{"formula": "oxygen interstitial near the heterointerface of an amorphous HfO2 film on amorphous SiO2", "case": "on the amorphous HfO2 side of interface 1 at 1.3 Å, 3 Hf neighbours in the +1 state and 1 Hf + 1 Si in the -2 state", "xc": "HISS", "remark": "one site in one model; includes a wider rearrangement of the stack; the defect moves or rebonds away from this site; not converged with the cell's size; its depth differs with its charge; the same calculation in HSE06 missed its lab check", "(0/-2) charge transition level above the a-HfO2 VBM [eV]": 2.07}
{"formula": "Ga vacancy near the interface between HfO2 and GaAs(110)", "case": "interface 2 (lower GaAs (110) vs HfO2), 7.1 Å into GaAs, site with 4 As bonds", "xc": "HSE06", "remark": "one site in one model; the defect moves or rebonds away from this site; this method missed its lab check", "(+1/-2) charge transition level above the a-HfO2 VBM [eV]": 3.61, "trap depth below the conduction band of amorphous HfO2, +1/-2 transition [eV]": 1.94}